Computed values

Q: What does RPBE//rev-vdW-DF2 give for CH3NC(CH3)NC(ads) → CH2NC(CH3)NC(ads) + H(ads) on the Ru(0001) surface?
A: The forward barrier E_a,fwd, referenced to the adsorbed reactant is 0.55 eV.

Task: estimate the optB88-vdW//rev-vdW-DF2 result for the reaction cyclo[CH2CHCHCHCHCH]* → C6H6* + H* on Si-terminated C49-TiSi2(021) (axes a < c < b) (remark: the same calculation in rev-vdW-DF2 missed its lab check; the surface itself rearranges).
Answer: forward barrier E_a,fwd, referenced to the adsorbed reactant 0.93 eV

Task: estimate the optB88-vdW//rev-vdW-DF2 result for the reaction Al(acac)* → Al* + acac* on Al-terminated θ-CuAl2(001) precovered with 10.9 O per nm² (1.46 nm² cell, acac: acetylacetonate) (remark: the same calculation in rev-vdW-DF2 missed its lab check on clean surfaces' barriers; the surface itself rearranges; the layer rearranges into a lower form than its reference; the layer has a lower arrangement that the search missed; the saddle has no imaginary mode on a rigid slab; counts from the reactant's rearranged layer; the top may be too high, as its layer is in a higher form than the reactant's; may include a further rebuilding of the surface; the barrier may be too low, as DFT didn't follow the whole path).
Answer: forward barrier E_a,fwd, referenced to the adsorbed reactant 2.13 eV

Q: What does RPBE//rev-vdW-DF2 give for the elementary step (CH3)3CNH2* + * → (CH3)3CNH* + H* on TaSi2(10-12) with Si termination?
A: The forward barrier E_a,fwd, referenced to the adsorbed reactant is 1.21 eV and the transition-state energy referenced to the vapour-phase reactant is 0.83 eV.

Task: estimate the RPBE//rev-vdW-DF2 result for *MoO2 → *MoO + *O on Mo(110) predosed with oxygen to 10.7 atoms nm⁻² (simulation cell of 1.12 nm² in the surface plane) (remark: the layer rearranges into a higher form than its reference, and a lower one may exist; the layer has a lower arrangement that the search missed; the barrier may be too high, as the path starts above the reactants' lowest state; the saddle has no imaginary mode on a rigid slab; the barrier may be too low, as DFT didn't follow the whole path).
Answer: forward barrier E_a,fwd, referenced to the adsorbed reactant 1.44 eV

Q: What does rev-vdW-DF2 give for the elementary step HCOOH* → CHOH* + O* on CH2CHCH2-covered Rh(111) with 3.0 preadsorbed CH2CHCH2 per nm² (simulation cell of 1.01 nm² in the surface plane) (remark: this method missed its lab check on clean surfaces' barriers)?
A: The forward barrier E_a,fwd, referenced to the adsorbed reactant is 0.84 eV, the reverse activation energy relative to the separately adsorbed products is 0.75 eV, the transition-state energy referenced to the vapour-phase reactant is 0.31 eV and the transition-state destabilisation relative to the clean surface, both energies referenced to the gas (positive = less stable) is 0.01 eV.

Task: estimate the RPBE//rev-vdW-DF2 result for Si(CH3)(OH)(a) → CH3(a) + SiOH(a) on the tungsten (110) surface.
Answer: forward barrier E_a,fwd, referenced to the adsorbed reactant 0.64 eV

Task: estimate the rev-vdW-DF2 result for the reaction BC* → B* + C* on Si-terminated tetragonal MoSi2(112) (remark: this method missed its lab check; the saddle has no imaginary mode on a rigid slab; the surface itself rearranges).
Answer: forward barrier E_a,fwd, referenced to the adsorbed reactant 1.83 eV

Q: What does optB88-vdW//rev-vdW-DF2 give for the surface reaction SiCl2CH3(a) → CH3(a) + SiCl2(a) over Si-terminated PtSi(011) (axes b < a < c) (remark: the same calculation in rev-vdW-DF2 missed its lab check)?
A: The forward barrier E_a,fwd, referenced to the adsorbed reactant is 1.46 eV.

Q: What does r²SCAN+rVV10//rev-vdW-DF2 give for *CH3C(C)CH2 → *CH3CC + *CH2 on the Al-terminated (110) facet of Al3Ta (remark: the same calculation in rev-vdW-DF2 missed its lab check)?
A: The forward barrier E_a,fwd, referenced to the adsorbed reactant is 1.18 eV.

Task: estimate the rev-vdW-DF2 result for the reaction cyclo[CH(O)CHCH2CH2CHCH]* → chd* + O* on Ir(111) (chd: 1,3-cyclohexadiene) (remark: this method missed its lab check).
Answer: forward barrier E_a,fwd, referenced to the adsorbed reactant 1.02 eV

Task: estimate the rev-vdW-DF2 result for the reaction Al(EtCp)Cl2* → AlCl2* + (EtCp)* on Al/Ir-terminated IrAl(110) (remark: this method missed its lab check).
Answer: forward barrier E_a,fwd, referenced to the adsorbed reactant 0.64 eV and transition-state energy referenced to the vapour-phase reactant -2.54 eV

Task: estimate the optB88-vdW//rev-vdW-DF2 result for the fragmentation Ta(HF)(NH)F3(a) → Ta(NH)F3(a) + HF(a) on (10-11)-oriented ε-TaN with nitrogen termination (remark: the same calculation in rev-vdW-DF2 missed its lab check; a reactant or product has no intact minimum).
Answer: forward barrier E_a,fwd, referenced to the adsorbed reactant 0.73 eV

Q: What does r²SCAN+rVV10//rev-vdW-DF2 give for CH3CH* → CH3C* + H* on Si-terminated TiSi(210) (b < c < a) (remark: the same calculation in rev-vdW-DF2 missed its lab check)?
A: The forward barrier E_a,fwd, referenced to the adsorbed reactant is 0.99 eV.

Task: estimate the RPBE//rev-vdW-DF2 result for the surface dissociation step CH2NCH2* + * → CH2NCH* + H* on Al/Co-terminated CoAl(110).
Answer: forward barrier E_a,fwd, referenced to the adsorbed reactant 0.61 eV

Task: estimate the optB88-vdW//rev-vdW-DF2 result for the reaction SiF4* → SiF3* + F* on Ru/Si-terminated CsCl-type RuSi(110) (remark: the same calculation in rev-vdW-DF2 missed its lab check; DFT didn't follow the whole path).
Answer: forward barrier E_a,fwd, referenced to the adsorbed reactant 0.89 eV and transition-state energy referenced to the vapour-phase reactant 0.61 eV